DFT results

Within ωB97X-D3(BJ), gaseous VCl3(NHMe)⁻ (triplet, anion of: trichloro(methylamido)vanadium) is found to have a minimum V–Cl distance between central atom and ligand of 2.276 Å, a maximum V–Cl distance (central atom to ligand) of 2.290 Å, a r(V-N) of 1.854 Å, a smallest chlorine–vanadium–chlorine angle of 110 °, a widest Cl–V–Cl angle of 112 ° and a smallest chlorine–vanadium–nitrogen angle of 101 °.